First-principles data

Na2NiF5 [Immm] was studied in r2SCAN+U, where its magnetization M equals 0.00 μ_B/atom.

Within r2SCAN, LiS2Sn [R-3m] is found to have a magnetization M of 0.00 μ_B/atom.

Within r2SCAN, β-InSe [P6_3/mmc] is found to have a magnetization M of 0.00 μ_B/atom.

BiHf2NaO6 [Imm2] was studied in HSE06, where its magnetization M equals 0.00 μ_B/atom.

Within HSE06, Rb2NaP [P63/mmc] is found to have a magnetization M of 0.00 μ_B/atom.

CaF6Mo [P2_1/c] was studied in r2SCAN+U (remark: the magnetic order is undecided), where its magnetization M equals 0.25 μ_B/atom.

AlCuGeS4 [I-4] was studied in r2SCAN, where its magnetization M equals 0.00 μ_B/atom.

BaHgIn [P6_3/mmc] was studied in r2SCAN, where its magnetization M equals 0.00 μ_B/atom.